Calculated properties

Crystal, Space group, Method, Remark, net spin moment [μB/atom], experiment
NaHgSb, F-43m, r²SCAN+rVV10, -, 0.00, -
Co3Bi, P-3, r²SCAN+rVV10, the magnetic order is undecided, 1.36, -
GeSi2O2, P4_2/mcm, r2SCAN meta-GGA, -, 0.00, -
TaRh3Si, Cmmm, r2SCAN meta-GGA, -, 0.00, -
MnTiO4, I41md, r2SCAN meta-GGA, -, 0.00, -
PaRu3B, Pm-3m, r2SCAN meta-GGA, -, 0.00, -
Ti3MnFe2N, Fd-3m, r2SCAN meta-GGA, -, 0.53, -
VPd5, Cmmm, DFT (PBEsol), the magnetic order is undecided, 0.10, -
Pt9Si, C2/m, r2SCAN meta-GGA, -, 0.00, -
Ga2HfO5, P2_1/c, r2SCAN meta-GGA, -, 0.00, -
Ba6Si, Pbcm, r2SCAN meta-GGA, -, 0.07, -
BeCoS2, R3m, r2SCAN meta-GGA, -, 0.00, -
YMgIr2CuZn, Cm, r2SCAN meta-GGA, -, 0.00, -
Sr7LaTi2V6O24, R-3m, r2SCAN meta-GGA, the magnetic order is undecided, 0.17, -
AuHf2O5, P2_1/c, r²SCAN+U, -, 0.00, -
WSi3, Pm-3n, r2SCAN meta-GGA, -, 0.00, -
Sc2Ti3IrO12, P2, r²SCAN+U, -, 0.00, -
SnSiSe3, P2_1/m, rev-vdW-DF2, -, 0.00, -
Re4OsC, P-6m2, r2SCAN meta-GGA, -, 0.00, -
TcTe3O8, Ia-3, r2SCAN meta-GGA, -, 0.00, -
La2NbO5, P4_2/m, r2SCAN meta-GGA, -, 0.00, -
CoI2O8, Ama2, r²SCAN+U, the magnetic order is undecided, 0.09, -
Ge2Sb, R-3m, r2SCAN meta-GGA, -, 0.00, -
MnGaB, Pmmn, r2SCAN meta-GGA, the magnetic order is undecided, 0.72, -
Fe2VO4, P2_1/m, r²SCAN+U, the magnetic order is undecided, 0.71, "Fe2VO4 (spinel, Fd-3m): saturation moment per atom 0.103 μB"
CaLuAgTe3, P21/m, r²SCAN+rVV10, -, 0.00, -
Cu2Mg3MnV4O16, C2/m, r²SCAN+U, the magnetic order is undecided, 0.12, -
GaAl2V3O12, P-1, HSE06 hybrid DFT, -, 0.00, -
Ag3ScGeO5, R-3m, r2SCAN meta-GGA, -, 0.00, -
Ca4Cu2ZnSn5, Pm, r2SCAN meta-GGA, -, 0.00, -
W3Sn2, P4/mmm, r2SCAN meta-GGA, -, 0.00, -
RuCu, P-3m1, r2SCAN meta-GGA, -, 0.00, -